[HSE] TaWMo₄ [Cmmm], -1% (010) biaxial strain (remark: without LO-TO splitting): highest zone-center phonon frequency = 298 cm⁻¹